1. CuSiF6·4H2O (P21/c): a test of r²SCAN+U+rVV10's magnetic order (no splitting calculated) (remark: not an altermagnet, but too close in energy to one to be ranked) HSE06 mean altermagnetic band splitting 0.000 eV
2. La4Ti2O9 (P2/c, monoclinic): a test of r²SCAN+U's magnetic order (no splitting calculated) (remark: not an altermagnet) HSE06 mean altermagnetic band splitting 0.000 eV
3. Cs2Mn2SnGeF6 (C2221, orthorhombic): HSE06 HSE06 mean altermagnetic band splitting 0.143 eV
4. Fe2VO5 (C2/c, monoclinic): HSE06 HSE06 mean altermagnetic band splitting 0.245 eV
5. rutile manganese dioxide: a study of an altermagnet's splitting in HSE06 (with r²SCAN+U's k-mesh correction) (remark: from a coarse k-mesh) HSE06 mean altermagnetic band splitting 0.099 eV
6. schafarzikite-type CoAs2O4: HSE06 HSE06 mean altermagnetic band splitting 0.025 eV
7. Ni2PtO4 (P4122, tetragonal): a test of r²SCAN+U's magnetic order (no splitting calculated) (remark: not an altermagnet) HSE06 mean altermagnetic band splitting 0.000 eV
8. LaCoO3 (Pnma): HSE06 HSE06 mean altermagnetic band splitting 0.022 eV
9. YMoO3 (R3c, rhombohedral): HSE06 HSE06 mean altermagnetic band splitting 0.025 eV
10. CoTeO4 (I41md, tetragonal): a test of r²SCAN+U's magnetic order (no splitting calculated) (remark: not an altermagnet) HSE06 mean altermagnetic band splitting 0.000 eV
11. Ca2FeNbO6 (C2/c): HSE06 HSE06 mean altermagnetic band splitting 0.119 eV
12. YbMnSiO5 (P-1, triclinic): a test of r²SCAN's magnetic order (no splitting calculated) (remark: not an altermagnet) HSE06 mean altermagnetic band splitting 0.000 eV
13. BiNiO2F (Cm, monoclinic): HSE06 HSE06 mean altermagnetic band splitting 0.071 eV
14. Mn2FeF6 (P42/mnm, tetragonal): a study of an altermagnet's splitting in HSE06 (with r²SCAN+U's k-mesh correction) (remark: from a coarse k-mesh) HSE06 mean altermagnetic band splitting 0.021 eV
15. Sr2TmRuO6 (P21/c, monoclinic): a study of an altermagnet's splitting in HSE06 (with r²SCAN's k-mesh correction) (remark: from a coarse k-mesh) HSE06 mean altermagnetic band splitting 0.016 eV
16. Mo2OBr2 (C2/m, monoclinic): a test of r²SCAN+U+rVV10's magnetic order (no splitting calculated) (remark: not an altermagnet) HSE06 mean altermagnetic band splitting 0.000 eV